Computed values

* CsZn4SbO7 in P6_3mc, no. 186: r2SCAN V/N 12.8 Å^3/atom
* CaNiAs2 in I4/mmm, no. 139: r2SCAN V/N 19.2 Å^3/atom
* Sc3In2Al in P4/mmm, no. 123: r2SCAN V/N 21.3 Å^3/atom
* Ti2MoSn in P4/mmm, no. 123: r2SCAN V/N 17.1 Å^3/atom
* V4WRh5 in Pmmm: r2SCAN V/N 13.7 Å^3/atom
* Sc2Ag2Ga3 in Cmcm, no. 63: r2SCAN V/N 18.6 Å^3/atom
* K2NiTiSe4 in C2/c: r²SCAN+rVV10 V/N 28.2 Å^3/atom
* La3Mg3Ir in Fd-3m: r2SCAN V/N 30.1 Å^3/atom